Calculated properties

compound	space group	theory	result
Cr3 Fe1	Pm-3n	r2SCAN	site moments (Fe) 2.34 μB
MgSc6S8	Fm-3m	r2SCAN	nearest neighbours (Mg–S) 2.57 Å; nearest neighbours (Sc–S) 2.60 Å